Calculated properties

When VHSe$_{2}$ (R3m) is calculated with r2SCAN+rVV10, the atomic volume is 15.1 A^3/atom.